r2SCAN+rVV10 gives a surface Mo atom (bonded to 10 Mo, and to F of the adsorbate; level with the adsorbate-free surface's top heavy atom; one of 2 alike) beside intact adsorbed hexafluorobutadiene on clean (110) surface of molybdenum (adsorbate coverage of 0.89 per nm²) (remark: at best metastable, as a reacted form is lower) a shortest bond length Mo-Mo of 2.66 Å, a longest bond length Mo-Mo of 3.17 Å and a bond length Mo-F (to the adsorbate) of 2.50 Å.